Relaxed structures from a DFT study of Ga on Sn's site next to Ga on Sn's site in SnO2 (P42/mnm)

They can include metastable forms and reference structures, such as a clean host or a free molecule. Learned potentials proposed many of the starting structures, and made any amorphous part.

A periodic cell (Ga2O80Sn38, charge -1, net moment 1 μB), relaxed in HSE06:
120
Lattice="9.5091 -4.7546 -6.3757 -4.7546 -9.5091 6.3757 -9.5091 4.7546 -6.3757" pbc="T T T"
O 0.921 -0.948 -11.152
O 1.47 -3.313 -9.564
Sn -0.01 -0.019 -9.564
O -3.293 1.463 -9.574
O -1.475 -1.459 -9.544
O -3.838 -5.682 -7.968
O -0.937 -3.821 -7.967
O 3.828 -3.817 -7.957
Sn 2.372 -2.367 -7.967
O 0.917 -0.93 -7.967
O -5.675 0.931 -7.951
Sn -2.423 -2.338 -7.898
O -3.863 -0.887 -7.917
O -3.297 -8.078 -6.376
O -1.463 -6.222 -6.38
O 3.301 -6.205 -6.378
Sn 4.766 -4.751 -6.366
Sn -4.724 -4.724 -6.365
Sn -0.019 -4.742 -6.373
O 1.461 -3.3 -6.375
O 6.221 -3.29 -6.373
O -6.159 -1.421 -6.357
Sn -0.034 -0.038 -6.364
Ga -4.81 0.067 -6.447
O -3.323 1.412 -6.361
O -8.068 1.461 -6.375
O -3.273 -3.299 -6.302
O -1.461 -1.49 -6.301
O -5.672 -8.599 -4.786
O -0.914 -8.584 -4.779
O 3.831 -8.585 -4.783
Sn -7.104 -7.116 -4.777
Sn -2.383 -7.14 -4.781
Sn 2.375 -7.129 -4.778
Sn 7.119 -7.131 -4.778
O -3.85 -5.706 -4.778
O 0.92 -5.685 -4.787
O 5.675 -5.672 -4.771
O -0.916 -3.854 -4.776
O -5.701 -3.844 -4.781
O 3.844 -3.833 -4.771
Ga -2.269 -2.496 -4.784
Sn 2.387 -2.381 -4.78
Sn -7.12 -2.348 -4.802
O -3.795 -0.956 -4.838
O -8.598 -0.91 -4.778
O 0.947 -0.916 -4.782
O -5.642 0.898 -4.834
Sn -7.106 2.348 -4.789
O -3.296 -3.278 -3.258
O -1.484 -1.475 -3.258
O -1.44 -10.976 -3.191
Sn 0.013 -9.501 -3.185
Sn 4.755 -9.504 -3.184
O -3.302 -8.073 -3.187
O 1.47 -8.045 -3.169
O 6.2 -8.042 -3.166
O -6.201 -6.211 -3.167
O -1.457 -6.227 -3.183
O 3.304 -6.202 -3.194
Sn -0.006 -4.755 -3.193
Sn -9.498 -4.749 -3.19
Sn -4.737 -4.732 -3.196
O -8.049 -3.277 -3.196
O 1.46 -3.303 -3.191
O -10.976 -1.462 -3.191
O -6.184 -1.45 -3.202
Sn -9.53 0.01 -3.181
Sn -4.794 0.05 -3.193
Sn -0.028 -0.041 -3.197
O -3.29 1.434 -3.199
Sn 4.765 -4.751 -3.148
Sn -2.397 -2.371 -1.658
Sn 2.396 -11.887 -1.594
O 0.929 -10.438 -1.595
O -5.682 -8.607 -1.59
O -0.924 -8.596 -1.592
O 3.843 -8.58 -1.588
Sn -7.152 -7.165 -1.579
Sn -2.39 -7.143 -1.591
Sn 2.418 -7.092 -1.575
O -8.586 -5.676 -1.593
O -3.829 -5.67 -1.596
O 0.924 -5.668 -1.592
O -10.425 -3.829 -1.598
O -5.673 -3.819 -1.599
O -0.935 -3.837 -1.601
Sn -11.9 -2.388 -1.597
Sn -7.131 -2.369 -1.597
Sn 2.391 -2.392 -1.595
O -8.59 -0.916 -1.594
O -3.85 -0.9 -1.616
O 0.917 -0.943 -1.601
O -1.444 -10.963 0.001
O 3.317 -10.956 -0.005
Sn 0.013 -9.504 -0.001
O -3.315 -8.069 -0.003
O 1.458 -8.034 -0.008
O -10.976 -6.194 0.001
O -6.216 -6.21 -0.007
O -1.463 -6.22 0.003
Sn -9.51 -4.754 -0.001
Sn -4.756 -4.75 -0.005
Sn -0.013 -4.75 -0.003
O -8.049 -3.3 -0.003
O -3.309 -3.286 -0.018
O -1.475 -1.463 -0.019
Sn 0 -0.03 -0.002
O 0.937 -10.42 1.592
O -5.667 -8.575 1.596
O -0.917 -8.587 1.592
Sn -2.396 -7.15 1.594
Sn -7.146 -7.146 1.573
O -8.585 -5.671 1.594
O -3.835 -5.673 1.593
O -0.937 -3.831 1.594
O -1.446 -10.961 3.187
O -3.312 -8.071 3.19
O -6.219 -6.211 3.178
O -5.677 -8.603 4.78

A periodic cell (Ga2O80Sn38, charge -2), relaxed in HSE06:
120
Lattice="9.5091 -4.7546 -6.3757 -4.7546 -9.5091 6.3757 -9.5091 4.7546 -6.3757" pbc="T T T"
O 0.937 -0.955 -11.153
O 1.461 -3.31 -9.564
O -1.465 -1.464 -9.551
Sn 0.006 -0.033 -9.563
O -3.285 1.462 -9.574
O -3.842 -5.684 -7.973
O 0.895 -5.664 -7.95
O -0.943 -3.822 -7.98
O 3.856 -3.842 -7.997
Sn 2.401 -2.396 -7.975
O 0.939 -0.94 -7.968
Sn -2.415 -2.347 -7.905
O -3.846 -0.904 -7.923
O -5.649 0.908 -7.917
O -3.292 -8.079 -6.375
O -1.474 -6.213 -6.379
O 3.294 -6.2 -6.375
Sn -4.725 -4.718 -6.368
Sn -0.054 -4.704 -6.356
Sn 4.762 -4.746 -6.381
O 1.47 -3.303 -6.377
O 6.227 -3.29 -6.371
O -6.195 -1.427 -6.376
Ga -4.711 -0.034 -6.353
Sn -0.029 -0.049 -6.369
O -3.307 1.436 -6.379
O -8.072 1.461 -6.375
O -3.276 -3.308 -6.327
O -1.447 -1.491 -6.328
O -5.659 -8.604 -4.786
O -0.913 -8.579 -4.779
O 3.825 -8.575 -4.783
Sn -7.097 -7.122 -4.777
Sn -2.386 -7.134 -4.781
Sn 2.364 -7.112 -4.778
Sn 7.116 -7.129 -4.778
O -3.859 -5.709 -4.778
O 0.9 -5.67 -4.787
O 5.671 -5.667 -4.77
O -5.708 -3.854 -4.781
O -0.96 -3.802 -4.776
O 3.847 -3.834 -4.771
Sn 2.393 -2.384 -4.78
Sn -7.103 -2.341 -4.801
Ga -2.427 -2.334 -4.791
O -8.602 -0.916 -4.778
O -3.818 -0.936 -4.836
O 0.961 -0.916 -4.782
O -5.645 0.904 -4.827
Sn -7.086 2.329 -4.788
Sn -4.712 -0.033 -3.265
O -1.442 -10.966 -3.191
Sn 0.014 -9.505 -3.186
Sn 4.746 -9.501 -3.187
O -3.296 -8.075 -3.188
O 1.462 -8.041 -3.174
O 6.199 -8.046 -3.173
O -6.198 -6.21 -3.168
O -1.469 -6.218 -3.183
O 3.297 -6.198 -3.194
Sn -9.496 -4.749 -3.19
Sn -4.736 -4.725 -3.192
Sn -0.042 -4.717 -3.21
O -8.06 -3.276 -3.2
O -3.304 -3.282 -3.235
O 1.467 -3.304 -3.189
O -10.977 -1.466 -3.193
O -1.476 -1.47 -3.233
O -6.219 -1.448 -3.182
Sn -0.023 -0.053 -3.192
Sn -9.525 0.004 -3.181
O -3.283 1.457 -3.18
Sn 4.763 -4.747 -3.13
Sn -2.393 -2.375 -1.652
Sn 2.402 -11.887 -1.596
O 0.937 -10.428 -1.594
O -5.664 -8.604 -1.598
O -0.924 -8.594 -1.593
O 3.827 -8.584 -1.593
Sn -7.143 -7.161 -1.578
Sn -2.391 -7.142 -1.591
Sn 2.399 -7.084 -1.577
O -8.578 -5.667 -1.594
O -3.833 -5.672 -1.591
O 0.9 -5.662 -1.612
O -10.425 -3.827 -1.596
O -5.688 -3.822 -1.594
O -0.941 -3.836 -1.588
Sn -11.9 -2.387 -1.597
Sn -7.146 -2.358 -1.596
Sn 2.42 -2.421 -1.587
O 0.938 -0.953 -1.6
O -3.835 -0.915 -1.602
O -1.428 -10.976 -0.003
O 3.32 -10.957 -0.005
Sn 0.015 -9.505 -0.001
O -3.312 -8.073 -0.005
O 1.446 -8.033 -0.003
O -10.974 -6.189 0.001
O -6.208 -6.208 0
O -1.464 -6.223 0.005
Sn -9.507 -4.758 0
Sn -0.008 -4.755 -0.004
Sn -4.764 -4.746 -0.003
O -8.056 -3.295 0.001
O -3.31 -3.291 -0.012
O -1.465 -1.468 -0.012
Sn 0.015 -0.043 -0.002
O 0.941 -10.424 1.593
O -5.647 -8.577 1.597
O -0.928 -8.597 1.592
Sn -7.147 -7.169 1.575
Sn -2.401 -7.152 1.594
O -8.58 -5.67 1.595
O -3.835 -5.671 1.593
O -0.939 -3.838 1.594
O -1.432 -10.971 3.19
O -3.309 -8.075 3.192
O -6.211 -6.211 3.173
O -5.661 -8.602 4.788

A periodic cell (Ga2O80Sn38, charge -1, net moment 1 μB), relaxed in DD-r2SCAN (24.3% exact exchange):
120
Lattice="9.4416 -4.7208 -6.343 -4.7208 -9.4416 6.343 -9.4416 4.7208 -6.343" pbc="T T T"
O 0.916 -0.942 -11.095
O 1.458 -3.29 -9.515
O -1.463 -1.445 -9.495
Sn -0.01 -0.017 -9.515
O -3.271 1.452 -9.527
O -3.809 -5.642 -7.928
O -0.933 -3.79 -7.927
O 3.799 -3.787 -7.916
Sn -2.405 -2.321 -7.857
Sn 2.356 -2.349 -7.927
O -3.833 -0.881 -7.877
O 0.912 -0.923 -7.927
O -5.637 0.928 -7.912
Ga -4.777 0.069 -6.417
O -3.275 -8.021 -6.344
O -1.451 -6.174 -6.348
O 3.28 -6.158 -6.346
Sn -4.691 -4.69 -6.333
Sn -0.02 -4.705 -6.341
Sn 4.732 -4.716 -6.333
O -3.251 -3.277 -6.269
O 1.449 -3.276 -6.343
O 6.175 -3.267 -6.341
O -1.448 -1.477 -6.269
O -6.11 -1.405 -6.324
Sn -0.033 -0.035 -6.332
O -3.304 1.399 -6.329
O -8.013 1.45 -6.343
O -5.633 -8.534 -4.763
O -0.909 -8.519 -4.755
O 3.801 -8.521 -4.76
Sn -7.054 -7.064 -4.754
Sn -2.366 -7.087 -4.757
Sn 2.357 -7.076 -4.754
Sn 7.068 -7.079 -4.754
O -3.822 -5.667 -4.754
O 0.915 -5.644 -4.763
O -5.664 -3.813 -4.758
O -0.913 -3.821 -4.752
Ga -2.255 -2.475 -4.761
Sn 2.371 -2.362 -4.756
Sn -7.069 -2.329 -4.778
O -3.763 -0.954 -4.813
O -8.535 -0.904 -4.754
O 0.943 -0.909 -4.758
O -5.603 0.894 -4.811
Sn -7.056 2.333 -4.766
O 5.636 -5.632 -4.747
O 3.815 -3.802 -4.747
O -1.427 -10.895 -3.176
Sn 0.013 -9.431 -3.169
Sn 4.72 -9.435 -3.169
O -3.28 -8.016 -3.171
O 1.458 -7.988 -3.153
O 6.154 -7.985 -3.15
O -6.156 -6.164 -3.151
O -1.445 -6.18 -3.167
O 3.282 -6.154 -3.179
Sn -9.43 -4.714 -3.174
Sn -4.705 -4.698 -3.18
Sn -0.008 -4.718 -3.177
O -7.994 -3.254 -3.181
O -3.275 -3.256 -3.243
O 1.448 -3.279 -3.175
O -1.472 -1.46 -3.243
O -10.897 -1.448 -3.176
O -6.138 -1.436 -3.186
Sn -9.463 0.011 -3.165
Sn -0.027 -0.038 -3.182
Sn -4.76 0.051 -3.177
O -3.268 1.422 -3.183
Sn 4.732 -4.716 -3.132
Sn -2.381 -2.353 -1.651
Sn 2.379 -11.801 -1.587
O 0.924 -10.364 -1.588
O -5.644 -8.542 -1.582
O -0.92 -8.532 -1.585
O 3.813 -8.515 -1.58
Sn -7.103 -7.114 -1.571
Sn -2.374 -7.091 -1.583
Sn 2.403 -7.037 -1.567
O -8.523 -5.636 -1.585
O -3.8 -5.63 -1.588
O 0.92 -5.627 -1.585
O -10.352 -3.798 -1.591
O -5.635 -3.789 -1.591
O -0.931 -3.806 -1.593
Sn -11.815 -2.37 -1.589
Sn 2.373 -2.373 -1.587
Sn -7.081 -2.35 -1.59
O -8.528 -0.908 -1.586
O -3.821 -0.894 -1.608
O 0.912 -0.936 -1.594
O -1.431 -10.882 0
O 3.295 -10.875 -0.006
Sn 0.013 -9.434 -0.002
O -3.294 -8.012 -0.004
O 1.447 -7.975 -0.01
O -6.172 -6.163 -0.008
O -1.451 -6.172 0.002
O -10.896 -6.146 0
Sn -9.442 -4.719 -0.002
Sn -4.724 -4.715 -0.006
Sn -0.014 -4.715 -0.004
O -7.994 -3.277 -0.004
O -3.288 -3.263 -0.019
O -1.463 -1.449 -0.02
Sn 0 -0.028 -0.003
O 0.933 -10.346 1.583
O -5.63 -8.51 1.587
O -0.913 -8.522 1.583
Sn -7.096 -7.094 1.564
Sn -2.38 -7.098 1.585
O -8.523 -5.631 1.585
O -3.807 -5.633 1.583
O -0.932 -3.801 1.585
O -1.433 -10.879 3.17
O -3.291 -8.014 3.173
O -6.173 -6.163 3.16
O -5.639 -8.539 4.755

A periodic cell (Ga2O80Sn38, charge -2), relaxed in DD-r2SCAN (24.3% exact exchange):
120
Lattice="9.4416 -4.7208 -6.343 -4.7208 -9.4416 6.343 -9.4416 4.7208 -6.343" pbc="T T T"
O 0.93 -0.947 -11.095
O 1.446 -3.285 -9.515
O -1.456 -1.449 -9.502
Sn 0.004 -0.029 -9.514
O -3.266 1.452 -9.525
O 3.825 -3.811 -7.957
O -3.817 -5.643 -7.932
O 0.887 -5.622 -7.908
O -0.941 -3.789 -7.939
Sn 2.382 -2.376 -7.934
Sn -2.4 -2.328 -7.863
O -3.82 -0.897 -7.882
O 0.932 -0.932 -7.926
O -5.613 0.906 -7.876
O -3.273 -8.021 -6.342
O -1.465 -6.163 -6.346
O 3.269 -6.15 -6.342
Sn -4.695 -4.682 -6.335
Sn -0.058 -4.665 -6.323
Sn 4.726 -4.71 -6.348
O -3.256 -3.286 -6.294
O 1.454 -3.277 -6.344
O 6.178 -3.265 -6.338
O -1.436 -1.476 -6.295
O -6.148 -1.409 -6.343
Ga -4.679 -0.032 -6.321
Sn -0.03 -0.044 -6.336
O -3.291 1.424 -6.346
O -8.02 1.452 -6.341
O -5.623 -8.538 -4.761
O -0.91 -8.512 -4.754
O 3.792 -8.509 -4.758
Sn -7.049 -7.069 -4.753
Sn -2.371 -7.081 -4.756
Sn 2.343 -7.057 -4.753
Sn 7.062 -7.076 -4.753
O -3.834 -5.669 -4.753
O 0.891 -5.626 -4.762
O -5.673 -3.821 -4.756
O -0.961 -3.767 -4.75
Sn 2.373 -2.363 -4.755
Sn -7.053 -2.319 -4.776
Ga -2.409 -2.319 -4.766
O -8.541 -0.907 -4.754
O -3.788 -0.931 -4.811
O 0.955 -0.907 -4.757
O -5.607 0.901 -4.802
Sn -7.039 2.316 -4.764
O 5.63 -5.625 -4.745
O 3.815 -3.802 -4.746
O -1.432 -10.883 -3.175
Sn 0.012 -9.434 -3.17
Sn 4.709 -9.43 -3.17
O -3.277 -8.017 -3.171
O 1.447 -7.981 -3.157
O 6.15 -7.988 -3.156
O -6.155 -6.162 -3.15
O -1.46 -6.168 -3.167
O 3.273 -6.149 -3.179
Sn -9.43 -4.712 -3.173
Sn -4.707 -4.689 -3.175
Sn -0.046 -4.678 -3.192
O -8.008 -3.25 -3.183
O -3.285 -3.259 -3.218
O 1.451 -3.278 -3.172
O -10.9 -1.45 -3.176
O -1.465 -1.455 -3.216
O -6.175 -1.432 -3.165
Sn -9.46 0.007 -3.164
Sn -4.679 -0.032 -3.249
Sn -0.024 -0.048 -3.176
O -3.264 1.447 -3.162
Sn 4.726 -4.71 -3.113
Sn 2.382 -11.8 -1.587
O 0.93 -10.352 -1.585
O -5.629 -8.538 -1.59
O -0.922 -8.528 -1.585
O 3.795 -8.517 -1.584
Sn -7.097 -7.11 -1.569
Sn -2.376 -7.088 -1.583
Sn 2.381 -7.029 -1.569
O -8.518 -5.625 -1.586
O -3.807 -5.631 -1.582
O 0.893 -5.62 -1.603
O -10.355 -3.795 -1.588
O -5.653 -3.79 -1.585
O -0.94 -3.803 -1.579
Sn -11.818 -2.367 -1.588
Sn -2.379 -2.356 -1.643
Sn 2.399 -2.399 -1.578
Sn -7.099 -2.337 -1.587
O -3.809 -0.908 -1.592
O 0.931 -0.944 -1.592
O -1.418 -10.893 -0.003
O 3.295 -10.874 -0.005
Sn 0.014 -9.433 0
O -3.293 -8.014 -0.005
O 1.432 -7.972 -0.003
O -6.167 -6.161 0.001
O -1.455 -6.173 0.005
O -10.897 -6.139 0.002
Sn -9.442 -4.721 0.001
Sn -4.735 -4.71 -0.002
Sn -0.011 -4.718 -0.004
O -8.004 -3.269 0.002
O -3.292 -3.267 -0.011
O -1.455 -1.453 -0.011
Sn 0.013 -0.039 -0.002
O 0.935 -10.348 1.585
O -5.611 -8.511 1.589
O -0.926 -8.531 1.584
Sn -7.101 -7.117 1.567
Sn -2.387 -7.098 1.586
O -8.52 -5.629 1.587
O -3.81 -5.629 1.585
O -0.937 -3.806 1.586
O -1.422 -10.888 3.175
O -3.29 -8.017 3.176
O -6.169 -6.162 3.156
O -5.625 -8.536 4.764

A periodic cell (Ga2O80Sn38, charge -1, net moment 1 μB), relaxed in r2SCAN:
120
Lattice="9.5192 -4.7596 -6.4013 -4.7596 -9.5192 6.4013 -9.5192 4.7596 -6.4013" pbc="T T T"
O 0.927 -0.951 -11.197
O 1.47 -3.317 -9.604
O -1.475 -1.458 -9.583
Sn -0.006 -0.021 -9.603
O -3.297 1.463 -9.613
O -3.84 -5.684 -8
O -0.943 -3.818 -8
O 3.84 -3.828 -8.005
Sn 2.383 -2.377 -8.002
O 0.922 -0.935 -7.998
O -5.674 0.926 -7.969
Sn -2.425 -2.34 -7.934
O -3.864 -0.89 -7.947
Ga -4.793 0.046 -6.455
O -3.3 -8.086 -6.402
O -1.466 -6.221 -6.405
O 3.303 -6.207 -6.403
Sn 4.768 -4.753 -6.397
Sn -4.734 -4.73 -6.391
Sn -0.028 -4.735 -6.395
O 1.464 -3.304 -6.402
O 6.226 -3.294 -6.399
O -6.165 -1.418 -6.383
Sn -0.028 -0.034 -6.391
O -3.327 1.41 -6.386
O -8.079 1.463 -6.401
O -3.281 -3.298 -6.327
O -1.464 -1.486 -6.326
O -3.795 -0.961 -4.872
O -5.644 0.897 -4.859
O -5.676 -8.607 -4.806
O -0.916 -8.589 -4.798
O 3.831 -8.59 -4.803
Sn -7.111 -7.125 -4.797
Sn -2.387 -7.145 -4.801
Sn 2.373 -7.131 -4.798
Sn 7.125 -7.135 -4.798
O -3.856 -5.711 -4.798
O 0.915 -5.684 -4.807
O 5.679 -5.676 -4.791
O -5.717 -3.852 -4.802
O -0.935 -3.834 -4.795
O 3.847 -3.835 -4.791
Ga -2.304 -2.463 -4.805
Sn 2.391 -2.383 -4.8
Sn -7.128 -2.35 -4.82
O -8.607 -0.912 -4.798
O 0.952 -0.916 -4.802
Sn -7.109 2.347 -4.809
O -3.308 -3.273 -3.275
O -1.492 -1.467 -3.274
O -1.439 -10.984 -3.206
Sn 0.013 -9.51 -3.199
Sn 4.757 -9.511 -3.198
O -3.305 -8.081 -3.2
O 1.468 -8.051 -3.183
O 6.204 -8.049 -3.18
O -6.207 -6.218 -3.18
O -1.46 -6.227 -3.197
O 3.306 -6.204 -3.207
Sn -9.508 -4.754 -3.203
Sn 4.768 -4.753 -3.157
Sn -4.747 -4.736 -3.209
Sn -0.015 -4.748 -3.211
O -8.062 -3.28 -3.209
O 1.463 -3.307 -3.204
O -10.987 -1.46 -3.204
O -6.195 -1.451 -3.214
Sn -9.54 0.012 -3.194
Sn -4.775 0.026 -3.228
Sn -0.024 -0.038 -3.21
O -3.29 1.437 -3.212
Sn -2.4 -2.372 -1.662
Sn 2.399 -11.9 -1.601
O 0.933 -10.448 -1.602
O -5.687 -8.615 -1.597
O -0.926 -8.602 -1.6
O 3.843 -8.585 -1.594
Sn -7.159 -7.173 -1.586
Sn -2.392 -7.147 -1.599
Sn 2.417 -7.095 -1.583
O -8.593 -5.683 -1.598
O -3.831 -5.672 -1.604
O 0.922 -5.669 -1.602
O -10.436 -3.83 -1.604
O -5.684 -3.82 -1.605
O -0.94 -3.836 -1.608
Sn -11.911 -2.388 -1.603
Sn -7.143 -2.366 -1.603
Sn 2.4 -2.4 -1.599
O -8.605 -0.912 -1.597
O -3.849 -0.905 -1.621
O 0.921 -0.948 -1.611
O -1.44 -10.977 -0.002
O 3.322 -10.967 -0.006
Sn 0.013 -9.513 -0.002
O -3.318 -8.076 -0.005
O 1.456 -8.039 -0.009
O -10.987 -6.197 0.001
O -6.222 -6.215 -0.008
O -1.464 -6.222 0.002
Sn -9.52 -4.758 -0.001
Sn -4.764 -4.752 -0.006
Sn -0.014 -4.753 -0.004
O -8.061 -3.301 -0.003
O -3.315 -3.289 -0.018
O -1.474 -1.462 -0.019
Sn 0.004 -0.032 -0.003
O 0.941 -10.431 1.598
O -5.664 -8.576 1.601
O -0.921 -8.595 1.598
Sn -7.151 -7.154 1.58
Sn -2.399 -7.154 1.599
O -8.591 -5.677 1.6
O -3.839 -5.677 1.598
O -0.94 -3.833 1.6
O -1.442 -10.974 3.201
O -3.315 -8.079 3.203
O -6.223 -6.214 3.191
O -5.682 -8.611 4.799

A periodic cell (Ga2O80Sn38, charge -2), relaxed in r2SCAN:
120
Lattice="9.5192 -4.7596 -6.4013 -4.7596 -9.5192 6.4013 -9.5192 4.7596 -6.4013" pbc="T T T"
O 0.937 -0.956 -11.197
O 1.46 -3.312 -9.602
O -1.47 -1.461 -9.588
Sn 0.004 -0.03 -9.601
O -3.292 1.465 -9.612
O -3.848 -5.688 -8.005
O 0.893 -5.667 -7.981
O -0.949 -3.82 -8.012
O 3.858 -3.843 -8.031
Sn 2.402 -2.396 -8.007
O 0.939 -0.94 -7.999
Sn -2.42 -2.346 -7.935
O -3.853 -0.902 -7.95
O -5.656 0.911 -7.943
O -3.299 -8.087 -6.4
O -1.478 -6.214 -6.404
O 3.295 -6.201 -6.4
Sn -4.733 -4.72 -6.393
Sn -0.06 -4.703 -6.381
Sn 4.765 -4.748 -6.407
O 1.468 -3.304 -6.402
O 6.23 -3.291 -6.396
O -6.197 -1.419 -6.401
Ga -4.717 -0.032 -6.378
Sn -0.031 -0.046 -6.394
O -3.319 1.434 -6.404
O -8.086 1.466 -6.4
O -3.28 -3.31 -6.348
O -1.45 -1.492 -6.348
O -3.82 -0.938 -4.86
O -5.651 0.906 -4.851
O -5.668 -8.609 -4.805
O -0.917 -8.583 -4.798
O 3.824 -8.579 -4.802
Sn -7.106 -7.126 -4.796
Sn -2.391 -7.139 -4.8
Sn 2.362 -7.115 -4.797
Sn 7.12 -7.133 -4.797
O -3.867 -5.715 -4.797
O 0.897 -5.672 -4.806
O 5.675 -5.67 -4.788
O -5.72 -3.855 -4.8
O -0.97 -3.796 -4.794
O 3.848 -3.834 -4.789
Sn 2.393 -2.383 -4.798
Sn -7.111 -2.338 -4.82
Ga -2.43 -2.336 -4.81
O -8.612 -0.914 -4.797
O 0.963 -0.913 -4.801
Sn -7.096 2.334 -4.808
O -3.311 -3.282 -3.253
O -1.481 -1.469 -3.251
Sn -4.717 -0.032 -3.28
O -1.444 -10.974 -3.204
Sn 0.012 -9.511 -3.199
Sn 4.748 -9.507 -3.199
O -3.303 -8.082 -3.2
O 6.201 -8.052 -3.185
O 1.46 -8.046 -3.186
O -6.206 -6.213 -3.179
O -1.473 -6.22 -3.196
O 3.299 -6.199 -3.207
Sn -9.508 -4.751 -3.202
Sn -4.745 -4.727 -3.205
Sn -0.047 -4.716 -3.222
O -8.073 -3.275 -3.213
O 1.465 -3.305 -3.202
O -10.99 -1.463 -3.206
O -6.227 -1.444 -3.194
Sn -9.537 0.007 -3.193
Sn -0.025 -0.049 -3.205
O -3.29 1.46 -3.192
Sn 4.765 -4.749 -3.14
Sn -2.399 -2.375 -1.659
Sn 2.402 -11.897 -1.602
O 0.937 -10.437 -1.599
O -5.674 -8.61 -1.604
O -0.929 -8.599 -1.599
O 3.827 -8.587 -1.598
Sn -7.155 -7.168 -1.583
Sn -2.396 -7.146 -1.597
Sn 2.4 -7.086 -1.582
O -8.588 -5.671 -1.6
O -3.839 -5.675 -1.597
O 0.899 -5.665 -1.618
O -10.439 -3.826 -1.602
O -5.698 -3.821 -1.6
O -0.947 -3.835 -1.594
Sn -11.915 -2.387 -1.603
Sn -7.157 -2.356 -1.602
Sn 2.42 -2.42 -1.593
O 0.937 -0.953 -1.607
O -3.841 -0.914 -1.608
O -1.43 -10.984 -0.003
O 3.323 -10.964 -0.005
Sn 0.014 -9.511 0
O -3.32 -8.08 -0.005
O 1.444 -8.036 -0.003
O -10.989 -6.19 0.002
O -6.218 -6.212 0.001
O -1.468 -6.225 0.005
Sn -9.52 -4.759 0.001
Sn -0.011 -4.757 -0.004
Sn -4.773 -4.748 -0.002
O -8.068 -3.296 0.002
O -3.318 -3.292 -0.012
O -1.469 -1.466 -0.012
Sn 0.013 -0.041 -0.002
O 0.942 -10.432 1.6
O -5.655 -8.581 1.603
O -0.933 -8.602 1.599
Sn -7.159 -7.175 1.581
Sn -2.407 -7.157 1.6
O -8.59 -5.674 1.601
O -3.841 -5.674 1.6
O -0.945 -3.838 1.601
O -1.434 -10.979 3.204
O -3.317 -8.082 3.206
O -6.22 -6.213 3.185
O -5.671 -8.607 4.807
